Simulation summary

1. the gas-phase ion-pair formation e⁻ + BiI → Bi⁺ + I⁻ + e⁻: B2GP-PLYP-D3(BJ)//ωB97X-D3(BJ) (remark: not checked against measurements; an atom's spin-orbit lowering may be too small) minimum energy thermochemically required for the reaction at 0 K 6.49 eV
2. a-SiO2 (4.1 OH/nm²), band of the O-H stretch of OH bonded to Si (2 modes per cell) at the reacting site before the step O-H* + SiMe2(NMe2)2 → O-SiMe(NMe2)2* + CH4, slab model with a cell area of 1.5 nm²: r²SCAN+rVV10 (remark: such values missed their lab check in r2SCAN+rVV10; one small patch, and a learned potential made the glass) intensity-weighted mean harmonic frequency 3843 cm⁻¹, Morse-estimated fundamental ν01 3657 cm⁻¹, harmonic frequency with H replaced by D 2799 cm⁻¹